First-principles data

Task: estimate the HSE06 result for Si on Al's site next to Zr on Al's site in wurtzite AlN in P63mc (in its lowest form at each charge) (remark: not checked against measurements).
Answer: ε(+/0) − Ev 4.71 eV, pressure coefficient of the energy separation from the VBM up to the (+1/0) level 6 meV/GPa and pressure coefficient of EC − ε(+1/0) 37 meV/GPa

Q: What does HSE06 give for a complex of a Sc dopant on a Si site and a Si antisite on the C site (Sc_Si–Si_C) in 4H-SiC in P63mc (lowest-energy structure taken separately for each charge) (remark: its two charges lie on unlike sites or axes; one charge is only metastable; not checked against measurements)?
A: The ε(+/0) − Ev is 0.90 eV, the pressure coefficient of the energy separation from the VBM up to the (+1/0) level is 32 meV/GPa and the pressure coefficient of EC − ε(+1/0) is -30 meV/GPa.

Q: What does DD-RSH-CAM give for Ba on Ca's site in CaF2 in Fm-3m (remark: a charge may not be stable; the host's gap may be too wide)?
A: The ε(-/2-) − Ev is 12.83 eV, the Ec − ε(-/2-) is 0.51 eV, the ε(2-/3-) − Ev is 12.93 eV and the Ec − ε(2-/3-) is 0.41 eV.

Task: estimate the DD-r2SCAN result for a complex of a Zn dopant on a Ga site and a Ga vacancy defect (Zn_Ga–v_Ga) in GaAs (total spin moment of 1 μB in the -1 charge state and 0 μB in the -2 charge state) (remark: the same atoms are lower as another defect; the spin is unsure; the pair isn't bound at some charges).
Answer: ε(-/2-) − Ev 0.53 eV and Ec − ε(-/2-) 0.82 eV

Task: estimate the r2SCAN+rVV10 + SOC result for As on Ga's site in free-standing monolayer GaS (remark: such values missed their lab check).
Answer: ε(0/-) − Ev 2.25 eV, Ec − ε(0/-) 0.55 eV, (0/-1) charge transition level relative to the vacuum level -4.24 eV, ε(-/2-) − Ev 2.90 eV, Ec − ε(-/2-) -0.10 eV and (-1/-2) charge transition level relative to the vacuum level -3.59 eV

Q: What does r2SCAN with HSE06 band edges give for a Re dopant on a Zr site (Re_Zr) in HfZrO4 in P21 (chemically ordered alloy) (remark: spin-orbit coupling matters here, and is left out; less sure for a partly filled d or f shell; the host's gap may be too narrow)?
A: The ε(3+/2+) − Ev is 1.63 eV, the Ec − ε(3+/2+) is 4.08 eV, the ε(2+/+) − Ev is 1.90 eV, the Ec − ε(2+/+) is 3.81 eV, the ε(+/0) − Ev is 3.07 eV and the Ec − ε(+/0) is 2.63 eV.

Q: What does HSE06 give for a W dopant on an Al site (W_Al) in corundum (Al2O3) (total spin moment of 2 μB in the +1 charge state and 3 μB in the 0 charge state) (remark: a lower state was found)?
A: The ε(+/0) − Ev is 4.29 eV and the Ec − ε(+/0) is 3.82 eV.

Q: What does r2SCAN+rVV10 give for substitutional F on the S site in a freestanding pentagonal PdS2 monolayer (remark: such values missed their lab check)?
A: The ε(0/-) − Ev is 1.29 eV, the Ec − ε(0/-) is 0.15 eV and the (0/-1) charge transition level relative to the vacuum level is -4.46 eV.

Q: What does r2SCAN with HSE06 band edges + a hydrogenic model with r2SCAN's band mass give for a Gd dopant on a Cd site (Gd_Cd) in zinc-blende CdS (remark: this method missed its lab check; 4f levels left out)?
A: The ε(+/0) − Ev is 2.08 eV and the Ec − ε(+/0) is 0.03 eV.

Task: estimate the r2SCAN with HSE06 band edges result for a Rh dopant on a Ge site (Rh_Ge) in hexagonal GeO2 (remark: less sure for a partly filled d or f shell; the host's gap may be too narrow).
Answer: ε(2+/+) − Ev 0.98 eV, Ec − ε(2+/+) 4.51 eV, ε(+/0) − Ev 2.51 eV, Ec − ε(+/0) 2.98 eV, ε(0/-) − Ev 3.85 eV and Ec − ε(0/-) 1.63 eV

Task: estimate the HSE06 result for interstitial Zn in MgAl2O4 spinel in Fd-3m (remark: a lower state may be missing; the host's gap may be too narrow; this method missed its lab check).
Answer: ε(2+/0) − Ev 6.08 eV and Ec − ε(2+/0) 1.10 eV

Task: estimate the G0W0 from r2SCAN + r2SCAN relaxation energies result for a Pd dopant on a Ga site (Pd_Ga) in GaP (remark: less sure for a partly filled d or f shell; a charge may not be stable; not converged with the cell's size; not checked against measurements).
Answer: ε(2-/3-) − Ev 2.25 eV